First-principles data

GGA-PBE gives W2TiVO8 (Pmmm) (remark: doubtful) an a of 2.825 Å, a length of lattice vector b of 6.696 Å, a length of lattice vector c of 6.894 Å, a crystal density of 7.570 g/cm³, an average distance from each atom to its closest neighbor of 1.975 Å and a shortest Ti–X distance (X in the first shell) of 1.976 Å. PBE0@PBE predicts that In3Ga2AlN6 (P3m1) ([11-20]–[1-100] shear strain: +4.5%) has a calculated band gap of 2.02 eV. MACE-MPA-0+D3(BJ) (machine-learned potential) predicts that Hf3Zr2S3Se7 (P3m1) (-1.5% isotropic strain within the (0001) plane) has a cell volume per atom of 22.9 Å³ per atom. GGA-PBEsol gives Sn2LaTaO6 (C2/m) an average of the 5 shortest interatomic distances from the Sn site of 2.460 Å. GW (G₀W₀@PBE) gives LiOH (anhydrous lithium hydroxide) (P4/nmm) (-1% isotropic strain within the (001) plane) a calculated band gap of 7.54 eV. rigid-ion Morse (force field) predicts that ZrGeO4 (zirconium orthogermanate) (I-4m2) (remark: doubtful: it relaxed to a cell whose proportions differ from the given one's by over 8%) has a stiffness matrix element C44 of 60.74 GPa, a Hill-averaged Poisson ratio of 0.331, a longitudinal acoustic velocity (polycrystalline average) of 7.997 km/s, a polycrystalline transverse sound velocity of 4.019 km/s and a ΘD (elastic) of 581.1 K. PW91 predicts that CrNbN2 (P-6m2) (FM) has a N(E) within ~0.4 eV of EF of 0.561 states/eV per atom, a spin polarisation of the electronic states near the Fermi level of 54.88 % and a maximum local spin moment of 0.762 μB. LDA (VWN) predicts that Hf2ZrSnO8 (C2/m) (remark: doubtful) has a directional harmonic mean hole mass ⟨1/mh*⟩⁻¹ of 0.896 mₑ.